Calculations on a Ge vacancy defect near the (001) Ge/HfO2 interface (in Ge, d = 1.8 Å from interface 1 (top Ge(001) face/HfO2), site CN = 4 (Ge)) with HSE06 (remark: one site in one model; one charge is only metastable; includes a wider rearrangement of the stack; not converged with the cell's size; this method missed its lab check; includes rebonding) yield an ε_vert(0→+1) − E_V(Ge) of -0.26 eV, a relaxation energy after the vertical transition from charge 0 to +1 of 2.27 eV and a mass-weighted atomic displacement on charge capture or emission, ΔQ (+1/0) of 40.7 amu^½ Å.
With HSE06, we obtain for the •Ge≡Ge3 defect near the GeO2/Ge(110) interface (Ge side of interface 2, d = 0.7 Å) (remark: one site in one model; one charge is only metastable; this method failed its lab check on Si and SiC) an ε_vert(+1→0) − E_V(Ge) of 0.07 eV, a relaxation energy after the vertical transition from charge +1 to 0 of 0.30 eV and a mass-weighted atomic displacement on charge capture or emission, ΔQ (+1/0) of 4.2 amu^½ Å.